compound, space group, case, functional, Voronoi spin population of the atom [electrons], p-orbital spin population in the atom's PAW sphere [electrons], d-projected spin magnetization within the atom's PAW sphere [electrons]
4H-silicon carbide, "P6_3mc, #186", "magnesium–boron defect pair (MgSi–BC), 4H polytype, charge -2, spin 1/2, on the quasi-cubic site of C and the quasi-cubic site of Si, about C3v symmetry, nucleus: Si with 4 C at 1.82 to 1.91 Å, 4.95 Å from the atom with the most spin, mean of 3 alike", HSE, 0.005, 0.002, 0.001